Calculated properties

According to isotropic Eliashberg theory in PBEsol, with spin-orbit coupling, tantalum aluminum carbide (Ta2Al4C5) (space group R-3m) has an isotropic Eliashberg Tc with SOC of 3.6 K. At the isotropic Eliashberg theory in PBEsol, with spin-orbit coupling level, intermetallic LaRhSn (space group P-62m) shows an isotropic Eliashberg Tc with SOC of 3.5 K. According to isotropic Eliashberg theory in PBEsol, with spin-orbit coupling, Ta2WOs (space group Fm-3m) has an isotropic Eliashberg Tc with SOC of 0.0 K. According to isotropic Eliashberg theory in PBEsol, with spin-orbit coupling, intermetallic PtAg3 (space group Pm-3m) has an isotropic Eliashberg Tc with SOC of 0.0 K.